At the MACE-MPA-0 (machine-learned potential) level, Mg₄O₇Te in F4̄3m shows a formation enthalpy of -2.16 eV/atom.